DFT results

LaRu2P2 [I4/mmm], (101) surface, 7.5 Å film | DFT-PBEsol | N(E) within ~0.2 eV of E_F: 0.788 states/eV per atom
high-pressure cubic palladium(II) fluoride, (001) facet, thickness t = 5.3 Å | DFT-PBE (remark: doubtful: the cells may differ in a second way, such as a distortion that only some of them made, so their differences needn't come from the stated change) | electron affinity (EA): 6.2 eV
InGaAl2N4 [P3m1], (11-20) facet, thickness t = 6.5 Å | HSE06@PBE | electron affinity (EA): 3.9 eV
HfZrSi2O8 [C222] | DFT-HSE06 | calculated electronic band gap: 5.2 eV
beta-SbO2 [C2/c], (001) surface, 9.1 Å film | PBEsol+D3(BJ) | E_vac − E_F: 6.3 eV
FePtNi2 [P-6m2] | SevenNet-l3i5 (machine-learned potential) | C44: 73.41 GPa | VRH Poisson's ratio: 0.321 | v_L (polycrystal): 4.526 km/s | isotropic aggregate V_S: 2.325 km/s | θ_D from the mean sound velocity: 333.2 K
W2Mo2SSe7 [P3m1] | DFT (LDA) | calculated largest gap near E_F: 0.507 eV | calculated HOMO-LUMO gap: 0.507 eV
Al2PAs [Cm], (010) surface, 7.9 Å film | DFT-PBE | ionization energy: 5.6 eV
LaBi2FeO6 [R3], germanium-for-bismuth substitution (Ge_{Bi}) (6-fold site), substituted fraction x = 1/6 | B3LYP | calculated HOMO-LUMO gap: 1.555 eV | total spin magnetic moment of the cell: 14 μ_B | largest single-site spin moment (m_max): 3.978 μ_B
GeSi3 [P3m1] | DFT (LDA) | mean atomic volume: 20 Å³ per atom
α-copper metavanadate, (100) facet, thickness t = 6.7 Å | r2SCAN+D3(BJ) (remark: doubtful) | magnetic moment: 0.1 μB per atom
Zn3CdSe4O12 [P-1] | DFT-PBEsol (remark: doubtful) | direction-averaged hole mass m_h (harmonic mean): 2.588 mₑ
TaVO5 [Pmn2_1], (100) facet, thickness t = 7.5 Å | revPBE | electron affinity (EA): 4.5 eV
SiGe3O8 [C2], neutral oxygen vacancy (V_{O}) (site 4 of 4), 24-atom supercell, referenced to the pure elements | DFT-PBEsol | formation enthalpy: 4.0 eV
WSeTe [P6_3mc], sheet, 1-layer | rVV10 (remark: doubtful) | electron affinity (EA): 3.4 eV
CdZn2SSe2 [P3m1], (11-20) facet, thickness t = 4.0 Å | DFT-PBEsol | calculated lowest direct band-gap energy E_dir: 2.275 eV
CoNiSi4 [P4/mmm], (101) facet, thickness t = 12.3 Å | DFT-PBE | N(E) within ~0.2 eV of E_F: 0.257 states/eV per atom
FeNiB2 [Pmn2_1], (010) facet, thickness t = 5.2 Å | DFT-PBEsol | E_vac − E_F: 4.6 eV
Zn2CdHg3Te6 [Cm] | DFT-r2SCAN | electron band mass: 0.04 mₑ
MgLiSn [F-43m], (110) surface, 11.2 Å film | DFT-PBEsol | N(E) within ~0.2 eV of E_F: 0.421 states/eV per atom
BiSb3Se2Te4 [Pm], sheet, 2 layers | PBE+D3(BJ) (remark: doubtful) | electron affinity (EA): 4.1 eV
YScAl2O6 [R3], germanium-for-scandium substitution (Ge_{Sc}), substituted fraction x = 1/4 | DFT-HSE06 | calculated largest gap near E_F: 3.139 eV | calculated HOMO-LUMO gap: 1.696 eV | total spin magnetic moment of the cell: 1 μ_B | largest single-site spin moment (m_max): 0.158 μ_B
bcc iron, (110) facet, thickness t = 5.9 Å | DFT-PBEsol | N(E) within ~0.2 eV of E_F: 1.144 states/eV per atom | largest single-site spin moment (m_max): 2.535 μ_B
Mg2WMoO8 [C2] | DFT-PBE | mean atomic volume: 13 Å³ per atom
Y3Ti3Al2C2 [P4mm], neutral aluminum vacancy (V_{Al}) (8-fold site), 30-atom supercell | vdW-DF | N(E) within ~0.4 eV of E_F: 0.831 states/eV per atom
YAlO3 [Pnma], (100) surface, 5.3 Å film | revPBE | electron affinity (EA): 2.3 eV
Ge4Si3C [Cm], (010) facet, thickness t = 3.8 Å | SCAN | calculated lowest direct band-gap energy E_dir: 0.752 eV
gallium(III) sulfide [Imm2], (100) facet, thickness t = 7.3 Å | PBEsol+D3 (remark: doubtful: it includes the strain energy of another functional's geometry) | specific surface energy: 0.7 J m-2
Ge3Sn [P-3m1], (10-10) facet, film thickness: 14.4 Å, termination: H | PBE+D3(BJ) | ionization energy: 4.3 eV
ZrTiGe2Si2 [C2] | DFT-r2SCAN | lattice parameter a: 5.054 Å | lattice constant b: 8.665 Å | lattice constant c: 5.104 Å | ρ_calc: 5.819 g/cm3 | average nearest-neighbor distance ⟨d_NN⟩: 2.638 Å | interaxial angle β in the conventional cell: 119.6 °
fluorite-type cobalt disilicide, (110) facet, thickness t = 5.6 Å | MACE-MPA-0 (machine-learned potential) | specific surface energy: 1.6 J m-2
KHS [P21/m], (100) surface, 8.4 Å film | DFT-HSE06 | ionization energy: 5.2 eV